Computed values

- AuCu3Sn2Bi2 (space group #156), neutral Bi-site vacancy (VBi) (next to 3 Au and 3 Cu), 32-atom supercell, elemental reference states: DFT-PBEsol formation energy 1.25 eV
- Ta2W2MoS10, neutral Ta-site vacancy (VTa) (site 1 of 2) in a sheet, 30-atom supercell, elemental reference states: r²SCAN+rVV10 (remark: doubtful: it includes the strain energy of another functional's geometry) formation energy 6.57 eV
- KIBr2 (space group #166), neutral Br-site vacancy (VBr), 28-atom supercell, elemental reference states: DFT-r2SCAN formation energy 1.45 eV
- Ti3Rh2NiGaAl2 (space group Amm2), neutral Rh vacancy, 27-atom cell, from the pure elements: DFT-r2SCAN formation energy 3.42 eV
- CaLa3Pt8 (space group R3m), neutral La-on-Pt antisite (site 4 of 4), 48-atom cell, from the pure elements: DFT-r2SCAN (remark: doubtful) formation energy 2.78 eV
- Rb2ReCl6 (space group #225), neutral Re-site vacancy (VRe), 36-atom supercell, elemental reference states: PET-OMat-S (machine-learned potential) (remark: not the ground state) formation energy 5.99 eV
- Sc2FeAl4Si2 (space group #139), neutral Al-site vacancy (VAl), 36-atom supercell, elemental reference states: r²SCAN-L (remark: doubtful: it includes the strain energy of another functional's geometry) formation energy 2.19 eV
- In7As5Sb2 (space group I-4m2), neutral In vacancy (site 3 of 4), 28-atom cell, from the pure elements: DFT (LDA) (remark: doubtful: it includes the strain energy of another functional's geometry) formation energy 2.64 eV
- SrB2MnO6 (space group #148), neutral O-site vacancy (VO), 40-atom supercell, elemental reference states: DFT-HSE06 formation energy 1.30 eV
- Co5Pd4Ni3 (space group Cm), neutral Co vacancy (next to 4 Co, 3 Ni and 4 Pd), 36-atom cell, from the pure elements: MACE-MPA-0 (machine-learned potential) formation energy 1.30 eV
- In2CuAu3Sn3 (space group P3m1), neutral In vacancy (4-fold site), 36-atom cell, from the pure elements: PET-OMat-S (machine-learned potential) formation energy 0.62 eV
- NbWS2Se2 (space group #156), neutral native W interstitial (W_i), 48-atom supercell, elemental reference states: DFT-HSE06 (remark: doubtful: it includes the strain energy of another functional's geometry) formation energy 5.55 eV